Compound  Symmetry  Theory  Unscreened intraband plasma energy [eV]  Smallest principal Drude plasma energy ħω_p [eV]  Lowest-energy plasmon [eV]  Localised surface plasmon Q factor (−ε1/ε2) for 633 nm light  Solar absorptance αs (opaque) [%]  Fraction of daylight transmitted by a 10-nm-thick film [%]
In3Ag2La  Immm  r2SCAN meta-GGA  3.29  2.83  11.28  0.62  33  23